Simulation summary

tetragonal Nb$_5$Ir$_4$Rh (space group P4/mmm), Pd replacing Rh (PdRh), 1 in 4 | vdW-DF3-opt1 | density of states within about 0.4 eV of the Fermi level: 0.798 states/eV per atom
monoclinic Au$_5$Ag$_2$In$_3$ (space group C2/c) | PBEsol (remark: without LO-TO splitting) | highest zone-center phonon frequency: 160 cm⁻¹
rhombohedral Bi$_2$S$_3$ (space group R$\bar{3}$c), (0001)-oriented surface, 12.4 Å film | HSE12 (remark: doubtful: it includes the strain energy of another functional's geometry) | surface energy: 0.30 J/m²
Ti2SiAsTe2, neutral As-on-Ti antisite in a sheet, 24-atom cell, from the pure elements | BEEF-vdW (remark: doubtful: it includes the strain energy of another functional's geometry) | formation energy: 3.45 eV
rhombohedral La$_2$Sc (space group R32), (10$\bar{1}$0)-oriented surface, 5.3 Å film | LDA | density of states within about 0.2 eV of the Fermi level: 1.724 states/eV per atom
Hf2ZrN2 (space group R3m) | r2SCAN | lattice constant a: 3.215 Å | lattice constant c: 23.74 Å
monoclinic PdAu$_2$Sn$_4$ (space group C2/m), (010)-oriented surface, 8.3 Å film | r2SCAN+SOC | density of states within about 0.2 eV of the Fermi level: 0.489 states/eV per atom
tetragonal ordered Y$_3$In$_{0.75}$Al$_{0.25}$ (space group P4/mmm), neutral missing Y atom (VY) (site 1 of 5), 32-atom cell | r2SCAN+D3(BJ) | density of states within about 0.4 eV of the Fermi level: 1.129 states/eV per atom
tetragonal TaRh$_8$ (space group I4/mmm), (110)-oriented surface, 11.4 Å film | r2SCAN | surface energy: 2.41 J/m²
MnNiSn (space group P63/mmc) | PBEsol | lowest optical phonon at the zone centre (negative if imaginary): 79.47 cm⁻¹
HfPdAu2 (space group Pmmn), (001) surface, 15.0 Å film | MS0 | theoretical band gap: 0.00 eV
PtPd5GeSi2 (space group Amm2), (010) surface, 16.7 Å film | HSE12s (remark: doubtful: it includes the strain energy of another functional's geometry) | surface energy: 1.42 J/m²
tetragonal SrZn$_2$AlSi (space group I4mm) | LDA | density of states within about 0.4 eV of the Fermi level: 0.253 states/eV per atom
orthorhombic ordered Ga$_{0.25}$Al$_{0.75}$Sb (space group Pmm2), As replacing Sb (AsSb) (next to 3 Al and 1 Ga), 1 in 16 | LDA (remark: doubtful: it includes the strain energy of another functional's geometry) | substitution energy: -0.39 eV
trigonal Ga$_3$Al$_3$P$_5$Sb (space group P3m1), neutral Al-on-Ga antisite defect (AlGa) (site 2 of 3), 36-atom cell | PBEsol | density of states within about 0.4 eV of the Fermi level: 0.088 states/eV per atom
UPd2Ge2(100) (space group I4/mmm), 6.1 Å thick | LDA (remark: not the ground state) | net magnetic moment: 0.55 μB per atom
orthorhombic In$_2$Ga$_3$P$_4$As (space group Imm2) | MACE-MPA-0 (machine-learned potential) (remark: without LO-TO splitting) | highest zone-center phonon frequency: 344 cm⁻¹
monoclinic Zr$_2$Ti$_3$Si$_4$ (space group P2$_1$/c), (010)-oriented surface, 13.5 Å film | PBEsol | work function: 3.33 eV
cubic ordered Mg$_{0.5}$Zn$_{0.5}$Ag (space group Fm$\bar{3}$m), Li replacing Mg (LiMg), 1 in 8 | r2SCAN | lattice constant a: 6.404 Å | mean distance from the doped site to its 8 nearest neighbours: 2.717 Å | change in volume per atom: -0.786 %
tetragonal Sr$_2$Zn$_7$Al (space group P$\bar{4}$m2), neutral native Al interstitial (Al$_{i}$), 30-atom cell, from the pure elements | PET-OMAD-S (machine-learned potential) | formation energy: 1.10 eV
monoclinic ordered In$_{0.25}$Ga$_{0.75}$S (space group Cm) | PET-OMat-S+D3(BJ) (machine-learned potential) | formation energy: -0.67 eV per atom
orthorhombic In$_4$Al$_2$P$_3$As$_3$ (space group Pmm2), Sn replacing P (SnP) (site 2 of 3), 1 in 6 | HSE06 | theoretical widest gap near the Fermi level: 0.743 eV | theoretical gap between filled and empty levels: 0.000 eV
SnSi11 (space group P31m), neutral Si vacancy (site 2 of 5), 36-atom cell | r2SCAN | mean outward shift of the defect site's first shell of neighbours: -0.136 Å | largest shift of a host atom: 0.659 Å
tetragonal Ti$_6$CON (space group P4$_2$nm) | PBEsol | bulk modulus: 206 GPa